Calculated properties

ωB97X-D3(BJ) predicts that gaseous Hf(CF3)Cl3⁺ (doublet, rearranged, cation of: trichloro(trifluoromethyl)hafnium) has a zero-point energy of 0.429 eV, a smallest harmonic wavenumber of 32 1/cm and a highest harmonic vibrational frequency of 1416 1/cm.
ωB97X-D3(BJ) predicts that gaseous PH3 (name: phosphine) has a zero-point energy of 0.663 eV.
ωB97X-D3(BJ) predicts that gaseous GeCl3(NiPr2) (name: trichloro(diisopropylamino)germane) has a zero-point energy of 5.487 eV.
ωB97X-D3(BJ) predicts that gaseous AlBr3 (name: aluminium tribromide) has a zero-point energy of 0.102 eV.
ωB97X-D3(BJ) predicts that gaseous ScMe2⁺ (singlet, cation of: dimethylscandium) has a zero-point energy of 1.833 eV.
ωB97X-D3(BJ) predicts that gaseous RuClBr2⁺ (triplet, cation of: dibromochlororuthenium) (remark: a ground state's spin is unsure) has a zero-point energy of 0.089 eV.
ωB97X-D3(BJ) gives gaseous GaH2(NiPr2) (name: (diisopropylamido)dihydridogallium) a zero-point energy of 5.721 eV.
ωB97X-D3(BJ) predicts that gaseous MoF5⁺ (singlet, cation of: molybdenum pentafluoride) has a zero-point energy of 0.355 eV, a smallest harmonic wavenumber of 88 1/cm and a highest harmonic vibrational frequency of 857 1/cm.